Calculated properties

When trigonal VMoSeTe3 in P3m1 is calculated with rev-vdW-DF2, the largest atomic spin magnetic moment is 0.825 Bohr magnetons. When trigonal Al4In2AsPSb4 in P3m1 is calculated with SevenNet-0 (machine-learned potential), the atomic volume is 29.1 Å³/atom.